{"formula": "CdSe(000-1)/WP2 interface", "xc": "r2SCAN meta-GGA", "interface energy [J/m²]": 1.44}
{"formula": "V2Ga5 on AlN(0001)", "xc": "r2SCAN meta-GGA", "interface energy [J/m²]": 1.95}
{"formula": "ZnTe(001)/NbH2 interface", "xc": "r2SCAN meta-GGA", "interface energy [J/m²]": 1.42}
{"formula": "CdS(10-10)/ScCo interface", "xc": "r2SCAN meta-GGA", "interface energy [J/m²]": -0.49}
{"formula": "Dy on InGaAs2(001)", "xc": "r2SCAN meta-GGA", "interface energy [J/m²]": -3.67}
{"formula": "Ge(111)/YIn3 interface", "xc": "r2SCAN meta-GGA", "interface energy [J/m²]": 0.32}
{"formula": "Si(110)/ErGa2 interface", "xc": "r2SCAN meta-GGA", "interface energy [J/m²]": 0.84}
{"formula": "c-BN(001)/Mg3La interface", "xc": "r2SCAN meta-GGA", "interface energy [J/m²]": 2.87}
{"formula": "AlGaN2(000-1)/PdCu interface", "xc": "r2SCAN meta-GGA", "interface energy [J/m²]": 1.68}
{"formula": "O-terminated diamond(111)/WSi2 interface", "xc": "r2SCAN meta-GGA", "interface energy [J/m²]": -4.38}
{"formula": "Si(111)/CoSi interface, with B segregation", "xc": "r2SCAN meta-GGA", "interface energy [J/m²]": 1.56}
{"formula": "ZnO(0001)/Mg2Er interface", "xc": "r2SCAN meta-GGA", "interface energy [J/m²]": -7.55}
{"formula": "H-terminated diamond(100)/Nb interface", "xc": "r2SCAN meta-GGA", "interface energy [J/m²]": 2.54}
{"formula": "ZnO(0001)/HfW2 interface", "xc": "r2SCAN meta-GGA", "interface energy [J/m²]": -4.24}
{"formula": "diamond(111)/Ni2In3 interface", "xc": "r2SCAN meta-GGA", "interface energy [J/m²]": 3.92}
{"formula": "ZrRu on Si(111)", "xc": "r2SCAN meta-GGA", "interface energy [J/m²]": 0.41}
{"formula": "3C-SiC(100)/ScB12 interface", "xc": "r2SCAN meta-GGA", "interface energy [J/m²]": 2.16}
{"formula": "Nb2Se3 on GaN(10-10)", "xc": "r2SCAN meta-GGA", "interface energy [J/m²]": 2.31}
{"formula": "Nb6C5 on ZnO(10-10)", "xc": "r2SCAN meta-GGA", "interface energy [J/m²]": -0.27}
{"formula": "V2AlC on β-Ga2O3(100)", "xc": "r2SCAN meta-GGA", "interface energy [J/m²]": -0.62}
{"formula": "CdSe(0001)/Tb interface", "xc": "r2SCAN meta-GGA", "interface energy [J/m²]": -3.08}
{"formula": "InAlAs2(110)/PdSi interface", "xc": "r2SCAN meta-GGA", "interface energy [J/m²]": 0.67}
{"formula": "6H-SiC(0001)/TaNi2Ga interface", "xc": "r2SCAN meta-GGA", "interface energy [J/m²]": 1.61}
{"formula": "Si(111)/TiAl2 interface", "xc": "r2SCAN meta-GGA", "interface energy [J/m²]": 0.88}
{"formula": "TaIr on AlN(000-1)", "xc": "r2SCAN meta-GGA", "interface energy [J/m²]": 2.02}
{"formula": "V3Rh on InP(110)", "xc": "r2SCAN meta-GGA", "interface energy [J/m²]": 0.71}
{"formula": "InP(110)/HfSi2 interface", "xc": "r2SCAN meta-GGA", "interface energy [J/m²]": -0.22}
{"formula": "CdZnTe2(001)/Ba interface", "xc": "r2SCAN meta-GGA", "interface energy [J/m²]": -4.33}
{"formula": "Si(100)/VSi2 interface", "xc": "r2SCAN meta-GGA", "interface energy [J/m²]": 1.69}
{"formula": "GaN(0001)/MoIr interface", "xc": "r2SCAN meta-GGA", "interface energy [J/m²]": 2.30}
{"formula": "In2AsP(110)/Tm interface", "xc": "r2SCAN meta-GGA", "interface energy [J/m²]": -3.45}
{"formula": "ZnO(000-1)/TaAl3 interface", "xc": "r2SCAN meta-GGA", "interface energy [J/m²]": -2.81}